Calculated properties

## C6HBr2N3O6 (space group C2)
PET-MAD-S 1.6+D3(BJ) (machine-learned potential) results
remark: without LO-TO splitting
highest zone-center phonon: 3188 cm⁻¹

## Sc3RhCo2 (space group I4/mmm), at 1.5 GPa
r2SCAN results
density of states within about 0.4 eV of the Fermi level: 0.432 states/eV per atom
spin polarisation near the Fermi level: 4.80 %
largest spin moment on one atom: 1.202 μB

## GaBr2 (gallium dibromide) (space group C2/m)
LAK results
onset of strong absorption (10 per μm): 3.581 eV
reflectance at 589 nm: 12.69 %
refractive index at 589 nm: 2.107
extinction coefficient at 589 nm: 0.000
refractive index at 193 nm: 2.054
extinction coefficient at 193 nm: 0.946

## TlInB2O6 (space group R-3), -3% biaxial strain in the (11-20) plane
r2SCAN results
volume: 10.7 Å³ per atom